HSE06 ΔSCF on r2SCAN geometries run on α-Al2O3 [R-3c], F on O's site next to interstitial H, charge -2, atom: O with 3 Al at 1.80 to 1.85 Å and 1 F at 2.29 Å, 2.3 Å from the defect (remark: such values missed their lab check) finished: core-level O 1s binding-energy shift (relative to the perfect crystal) = -1.65 eV
HSE06 + Boltzmann transport with a constant mean free path run on LaGeI [P-3m1], relaxed using the r2SCAN functional (remark: not checked against measurements; without dispersion, so weakly bound layers or chains may lie too far apart) finished: transverse orbital magnetoresistance Δρ/ρ (averaged over three axes, with field times mean free path at 100 T nm) = 1.8 %, transverse orbital magnetoresistance Δρ/ρ (averaged over three axes, with field times mean free path at 1000 T nm) = 79 %, longitudinal orbital magnetoresistance Δρ/ρ (averaged over three axes, with field times mean free path at 100 T nm) = 1.2 %, longitudinal orbital magnetoresistance Δρ/ρ (averaged over three axes, with field times mean free path at 1000 T nm) = 8.9 %
optB88-vdW//rev-vdW-DF2 run on cyclo[C(CHCH)CHCHCHCH](ads) + O(ads) → cyclo[C(CCH)CHCHCHCH](ads) + OH(ads) on Mo(110) (remark: not checked against measurements) finished: reaction energy (each species adsorbed separately) = 0.76 eV
LAK on r2SCAN geometries run on amorphous In-Ga oxide (In:Ga = 1:1), Ga atom (bonded to 4 O; 2.21 Å from the defect) at interstitial H (charge -1; as H on metal; nearest metals Ga at 1.7 Å, Ga at 2.2 Å, In at 2.3 Å, In at 2.9 Å and Ga at 3.1 Å) (remark: such values missed their lab check; a learned potential made the glass; usually not the lowest form at this charge; includes a lasting rearrangement of the glass) finished: quadrupole coupling C_Q of ⁷¹Ga = 24.7 MHz